one Se atom on free-standing monolayer 1H-WSe2 with two Se vacancies, one in each face and as close as they can be; r2SCAN+rVV10 (remark: bonds of the sheet break open; only between two bound sites, not for getting free; assumes that the spin changes freely; leaving the opening costs more; changing places with one of the sheet's atoms may be far easier); zero-point vibrational correction to the crossing barrier from the adsorbed minimum 0.00 eV
hydrogen-terminated diamond (001) (2×1) surface, neutral Sn atom on C's site, surface supercell of 1.01 nm²; ωB97M-V//r2SCAN+rVV10 (remark: r2SCAN+rVV10 missed its lab check; includes a rearrangement of the surface); segregation energy from the ninth to the top atomic layer, negative if favourable -9.64 eV; E$_{seg}$, 9th → 2nd layer (negative if favorable) -6.41 eV; energy change on moving the atom from the ninth to the third layer, between dimer rows -3.90 eV; E(layer 3, under a dimer row) − E(layer 9) -0.49 eV; segregation energy from layer 9 to layer 4 (between dimer rows), negative if favorable -2.33 eV; ΔE(9→4) under a dimer row, negative when favorable 1.36 eV
amorphous-phase Ga$_{2}$O$_{3}$, O atom (bonded to 3 Ga; 2.61 Å from the defect) at an O vacancy (charge 0; the missing O was bonded to 3 Ga; nearest metals Ga at 1.6 Å, Ga at 1.6 Å, Ga at 2.7 Å, Ga at 3.1 Å and Ga at 3.6 Å); HSE06 on r2SCAN geometries (remark: such values missed their lab check; a learned potential made the glass); C_Q(¹⁷O) 5.36 MHz
clean GaP(110) surface, reaction Sb(CH3)3(g) → Sb(CH3)2* + CH3* (dissociative adsorption; Sb(CH3)2 goes to the P atom and CH3 to the Ga atom) at two bonded surface atoms (bare Ga and bare P), simulation cell of area 1.25 nm²; r2SCAN+rVV10 (remark: not checked against measurements); energy of adsorption of the unreacted species (exothermic taken as negative) -1.22 eV; energy of reaction from isolated reactants to product -1.50 eV
interstitial H defect in the near-interface region of a HfO$_{2}$/SiO$_{2}$/Si$_{0.75}$Ge$_{0.25}$(001) stack with the Si$_{0.75}$Ge$_{0.25}$ strained to match Si, 1.3 Å into the amorphous SiO$_{2}$ from interface 1, the upper (001) face of Si$_{0.75}$Ge$_{0.25}$, bound to 1 silicon atoms in charge +1 and 1 in charge -1; HSE06 (remark: one site in one model; its rebonding leaves an atom further out short of a bond; this method missed its lab check); isotropic Si-29 hyperfine coupling constant of the atom with the largest spin density, charge state 0 -238.3 MHz
zinc monoxide, substitutional P impurity at the O site (PO), overall spin moment 1 μB when the defect charge is 0, 0 μB when it is -1; DD-r2SCAN; acceptor ionization energy (0/−1) 2.25 eV; (0/−1) defect level below the bottom of the conduction band 1.10 eV; vs experiment: ZnO (P63mc): defect level above the valence band 127 meV (for P, acceptor, photoluminescence), defect level above the valence band 123 meV, or 0.123 eV (for P, acceptor, photoluminescence)
initially bare Si(100), with buckled dimers (p(2×2)), after adding 10.2 Cl per nm², one impact of a neutral 25 eV Xe atom, incident along the normal, on a line that passes 1.55 Å from Cl 0.7 Å below the top and 1.81 Å from Cl 1.9 Å below the top, slab at 0 K, depths below the host's highest atom, negative above it; r2SCAN molecular dynamics (remark: one trajectory, not a mean); instantaneous separation r between the projectile and its nearest neighbour at 1.3 fs 4.08 Å; instantaneous separation r between the projectile and its nearest neighbour at 11.6 fs 3.51 Å; instantaneous separation r between the projectile and its nearest neighbour at 22.3 fs 2.95 Å; instantaneous separation r between the projectile and its nearest neighbour at 33.3 fs 2.48 Å; instantaneous separation r between the projectile and its nearest neighbour at 44.9 fs 2.29 Å; instantaneous separation r between the projectile and its nearest neighbour at 57.9 fs 2.58 Å
zincblende SiGe in F-43m, substitutional Mn impurity at the Si site (MnSi), ordered-alloy host, q=+1, S=1, approximate Td point symmetry; HSE06 (remark: may be spin-contaminated); integrated spin density summed over all Ge sites -1.55 electrons; integrated spin density summed over all Mn sites 4.19 electrons; integrated spin density summed over all Si sites -0.64 electrons
gaseous AlH3(PH3), name: trihydrido(phosphine)aluminium; binary-encounter-Bethe (BEB) theory on Hartree-Fock orbitals with an ωB97M-V threshold (remark: this method missed its lab check); peak electron-impact total ionization cross section (TICS) 9.44 Å²
CH$_{3}$ adsorbed on the Si-terminated (111) face of C54-type TiSi$_{2}$ after preadsorption of 8.8 Br atoms per nm², A = 1.36 nm²; rev-vdW-DF2 (remark: the surface itself rearranges; the layer rearranges into a lower form than its reference; the search may have missed a lower arrangement of the layer; may include a further rebuilding of the surface; the layer is metastable); minimum bond length from adsorbed-species carbon to surface silicon 1.90 Å; d$_{max}$(C-H) within the adsorbate 1.10 Å
antiparallel bilayer of MoGe2N4 in AbBcBbA BaAcAaB stacking, site order: bottom to top, uppercase = anion; rev-vdW-DF2 with spin-orbit coupling (remark: not checked against measurements); vacuum-aligned VBM (upper-side vacuum as zero, at 0.06 of the Γ-to-K path) -5.655 eV; layer-resolved VBM weight (layer 1, numbered bottom to top) 50 %; layer-resolved VBM weight (layer 2, numbered bottom to top) 50 %; E$_{C}$(K) − E$_{vac}$,top -4.752 eV; projected weight of the lowest-energy conduction band state on layer 1 from the bottom 50 %; projected weight of the lowest-energy conduction band state on layer 2 from the bottom 50 %
bixbyite Dy2O3, Au on Dy's site, on the 24d site with 6 O neighbours at a mean 2.28 Å; HSE06; d$_{min}$(Au–O), q = +2 2.02 Å; displacement of Au from the lattice site in charge state +2 0.07 Å; d$_{min}$(Au–O), q = 0 1.99 Å; displacement of Au from the lattice site in charge state 0 0.22 Å; d$_{min}$(Au–O), q = -2 2.01 Å; displacement of Au from the lattice site in charge state -2 1.15 Å
amorphous In-Zn mixed oxide with a molar In-to-Zn ratio of 1:2, O atom (bonded to 3 In and 1 Zn at 2.05 to 2.18 Å), undefected host, quenched structure no. 5; HSE06 on r2SCAN geometries (remark: such values missed their lab check; a learned potential made the glass); C_Q(¹⁷O) 2.91 MHz
bare Ag(111) surface, ordered monolayer of the phosphonic acid C12H27O3P (R-PO(OH)2 → RPO3* + H2, R = dodecyl), 4.63 molecules/nm², 1 per cell; rev-vdW-DF2 (remark: this kind of calculation missed its lab check); monolayer height, measured from the uncoated surface's highest atom to the molecules' highest atom with H omitted 14.9 Å
reaction 5 MoCl4(g) + 29/3 SiH3CH3(g) → Mo5Si3(s) + 20/3 SiHCl3(g) + 67/6 H2(g) + 29/3 CH3(g); CCSD(T) with measured sublimation enthalpies and rev-vdW-DF2's formation energy of the solid; 298 K reaction enthalpy -2.91 eV
monoclinic P21/c HfO$_{2}$ co-doped with Ba (6.25%) and Nb (12.5%) on the cation sublattice, σ = 0, single SQS configuration, Hf$_{26}$Nb$_{4}$Ba$_{2}$O$_{64}$; HSE06 on r2SCAN+rVV10 geometries (remark: not checked against measurements); calculated E$_{g}$ (counting any defect levels) 4.0 eV
pristine (110) facet of rutile-phase SnO$_{2}$, etch step PF3(g) → F (on 1 Sn) + PF2 (on 1 O and 1 Sn) (PF3 breaking its P-F bond), in-plane cell area of 1.29 nm²; r2SCAN+rVV10 (remark: sensitive to the slab's thickness); zero-point vibrational energy (ZPVE) correction to the barrier height from the adsorbed state -0.01 eV; ΔE$_{ZPE}$ of the transition state vs. separated reactants 0.00 eV; zero-point vibrational energy (ZPVE) correction to the pre-reaction adsorption energy 0.02 eV; zero-point term in the energy of reaction, referenced to the separated reactants 0.02 eV
reactant-complex minimum on the gas-phase potential energy surface for the oxidative addition Pt(CH$_{3}$)$_{2}$ + PH$_{3}$ → PtH(CH$_{3}$)$_{2}$(PH$_{2}$), spin multiplicity 1; PBE0-D3(BJ)//ωB97X-D3(BJ) (remark: not checked against measurements; strong spin-orbit coupling is left out); enthalpy minus the summed enthalpies of the isolated reactants, all at 298 K -125.7 kJ mol⁻¹
layered hexagonal AlN alloyed with Zn and Zr (8.33% and 8.33% of the cation sublattice, respectively), flat layers imposed, pinned to the wurtzite polymorph's (0001) surface mesh, biaxial in-plane strain of -1%, cation disorder from a single Al$_{40}$Zn$_{4}$Zr$_{4}$N$_{48}$ SQS; LDA (remark: the same calculation in HSE06 missed its lab check); calculated E$_{g}$ (counting any defect levels) 1.8 eV
reaction AlI3* → AlI2* + I* on Al/Sc-terminated Al3Sc(111) precovered with 2.5 (MeCp) per nm², A = 2.03 nm²; rev-vdW-DF2 (remark: this method missed its lab check on clean surfaces' barriers; the surface itself rearranges; may include a further rebuilding of the surface; the clean surface's cell may differ in width); transition-state destabilization relative to the clean surface, both energies referenced to the gas (positive = less stable) 0.80 eV
surface dissociation step CH$_{2}$C(O)CHC(CH)O* + * → CH$_{2}$CCHC(CH)O* + O* on Al/Ru-terminated RuAl(110); RPBE//rev-vdW-DF2 (remark: not checked against measurements); reaction energy at infinite separation of the adsorbed species -0.23 eV
adsorbate-free monoclinic ZrO$_{2}$(001) surface, ordered monolayer of the carboxylic acid C5H10O2 (R-COOH → RCOO* + H*, R = butyl, H* on a surface anion), 2.48 molecules/nm², 2 per cell; r2SCAN+rVV10 on rev-vdW-DF2 geometries (remark: not checked against measurements; the surface may rebuild to a lower form; includes a rearrangement of the surface); energy change per molecule on reaction of the gas with the uncoated surface (negative if energy is released) -3.01 eV
vitreous Hf$_{2}$Si$_{2}$O$_{5}$N$_{2}$, reaction Si-O + NH3 → Si-NH2 + H-O of one molecule with one Si-O bond, for a typical Si–O bond of 1.6 Å, with 2 O and 2 N neighbors on the attacked Si and 1 Si and 2 Hf on the leaving O, whose other bonds make angles of 94° and 154° with this bond; r2SCAN+rVV10 (remark: barely checked against measurements; a learned potential made the glass; other bonds change too; probably about 0.2 eV too low, to judge by coupled cluster on molecules; the search is unsure in glasses with a metal; the highest of 3 saddles; includes the molecule's move from another atom, where it may react more easily; a higher saddle may lie on the way); E$_{TS}$ − E(lowest state of the molecule beside the bond) 2.24 eV
amorphous form of HfOF$_{2}$, reaction Hf* + 4 F* + 4 HI(g) → Hf vacancy + HfI4(g) + 4 HF(g) at a top Hf atom (originally bonded to 6 F), cell area 1.39 nm²; r2SCAN+rVV10 (remark: this method missed its lab check on which materials etch; one site of one small amorphous model); net reaction energy per atom removed 4.26 eV
molybdenum in Im-3m, substitutional-interstitial W-H pair (W on the Mo site), 108-site cell, d$_{pair}$ = 3.62 Å, 1 host neighbor in common, CN(H–Mo) = 4; r2SCAN (remark: not checked against measurements); binding energy E$_{b}$ (positive values indicate an attractive interaction) -0.002 eV
reaction Al(N(CH3)2)(C2H5)* → Al(N(CH3)2)* + C2H5* on Al-terminated D023-ZrAl3(110); rev-vdW-DF2 (remark: this method missed its lab check); activation energy from the adsorbed reactant 0.75 eV
the gas-phase abstraction Ni(dmap)2 + CH3 → Ni(CH3N(CH3)CH2CH(CH2)O)(dmap) + CH4, dmap: 1-dimethylamino-2-propoxide; PW6B95-D3(BJ)//ωB97X-D3(BJ) (remark: the same calculation in ωB97M-V missed its lab check on activation energies); activation enthalpy at 298 K relative to the separated reactants on the doublet surface 44.1 kJ mol⁻¹
P42/nmc tetragonal Hf$_{0.5}$Zr$_{0.5}$O$_{2}$, Sr on 6.25% of cation sites, compensating O vacancies on 3.12% of O sites, polar-phase (001) in-plane lattice, ε$_{∥}$ = -2%, this phase in its lowest-energy epitaxial orientation, single quasirandom Hf$_{15}$Zr$_{15}$Sr$_{2}$O$_{62}$ supercell; r2SCAN (remark: the same calculation in r2SCAN+rVV10 missed its lab check; the tetragonal cell is distorted, and is tetragonal only on average); total energy relative to the ferroelectric orthorhombic (Pca2_1) film -17.9 meV per formula unit
trimolybdenum silicide in Pm-3n, unsupported Ø 0.96 nm nanowire with [100] axial orientation, made, wire stoichiometry Mo$_{18}$Si$_{6}$, 24-atom 1D unit cell, axial current, 300 K, resolved by projection on spheres around the atoms; r2SCAN (remark: magnetic here, unlike the bulk, perhaps spuriously); relative contribution of under-coordinated atoms to the ballistic conductance 87.0 %
Mg_3 cluster supported on a MoTe$_{2}$ monolayer, non-reacted adsorption configuration; r2SCAN+rVV10 (remark: this method missed its lab check; the program warned about an electronic state); E(heaped or upright) − E(flat-lying) 1.00 eV
MgAl2O4 spinel in Fd-3m, Au on Mg's site; DD-RSH-CAM (remark: a further charge may be stable; this method missed its lab check); lowest stable defect charge state -1 e
bare Pt(111), ordered monolayer of the alcohol C4H10O (R-OH → RO* + ½ H2, R = butyl), 4.28 molecules per nm², 2 per cell; rev-vdW-DF2 (remark: this kind of calculation missed its lab check; such tilts were far too large); avg. tail tilt vs. surface normal 52 deg